Computed values

Task: estimate the DFT (LDA) result for Al0.75Sc0.25N in the flat-layer P6_3/mmc-type hexagonal structure (planarity imposed), 16.7% of cation sites occupied by La (pinned to the wurtzite polymorph's (0001) surface mesh, biaxial in-plane strain of +1%, cation disorder from a single Al28Sc12La8N48 SQS) (remark: not checked against measurements).
Answer: lattice constant a 3.373 Å and lattice constant c 4.677 Å

Q: What does r2SCAN+rVV10 give for TiO2 in the rutile structure ((100) film at -1% biaxial strain, space group Pnnm, the ideal rutile cell's axes) (remark: not checked against measurements)?
A: The lattice constant a is 4.642 Å, the lattice constant b is 4.538 Å, the lattice constant c is 2.921 Å and the volume per formula unit is 30.77 Å³.

Task: estimate the r2SCAN+rVV10 result for Mg/Hf co-doped rocksalt AlN with 4.17% Mg and 4.17% Hf on the cation sites (unstressed, disorder represented by a single Al44Mg2Hf2N48 quasirandom cell) (remark: not checked against measurements).
Answer: lattice constant a 4.077 Å

Task: estimate the DFT-HSE06 result for Lu-doped wurtzite Al0.75Sc0.25N with Lu on 8.33% of cation sites (unstressed, disorder represented by a single Al32Sc12Lu4N48 quasirandom cell) (remark: not checked against measurements).
Answer: lattice constant a 3.278 Å and lattice constant c 5.020 Å

Task: estimate the DFT-r2SCAN result for layered hexagonal (held flat) AlN with Lu on 8.33% of the cation sites (clamped to the wurtzite phase's (0001) plane at -2% biaxial strain, one quasi-random Al44Lu4N48 cell) (remark: not checked against measurements).
Answer: lattice constant a 3.097 Å and lattice constant c 4.633 Å

Task: estimate the DFT-PBEsol result for L12 NbRu3.
Answer: lattice constant a 3.8516 Å

Q: What does DFT-r2SCAN give for Y-doped wurtzite AlN with Y on 8.33% of cation sites ((0001) layer biaxially strained by -2%, one Al44Y4N48 quasirandom cell, no configurational averaging) (remark: not checked against measurements)?
A: The lattice constant a is 3.107 Å and the lattice constant c is 5.096 Å.

Q: What does DFT-PBEsol give for polar orthorhombic (Pca21) HfO2 with Al on 6.25% of the cation sites and Nb on 6.25% of the cation sites ((001) layer biaxially strained by -2%, one Hf28Al2Nb2O64 quasirandom cell, no configurational averaging) (remark: not checked against measurements)?
A: The lattice constant a is 5.126 Å, the lattice constant b is 4.881 Å and the lattice constant c is 5.086 Å.